Computed values

[r²SCAN] magnesium oxide, H_{i}–Va_{Mg}, charge -1, C4v symmetry, atom: the defect's H, with 1 O as neighbours: single-atom (Einstein) wavenumber (stiffest axis, with all other atoms held) = 3370 cm-1, single-atom (Einstein) wavenumber (middle axis, with all other atoms held) = 806 cm-1, single-atom (Einstein) wavenumber (softest axis, with all other atoms held) = 803 cm-1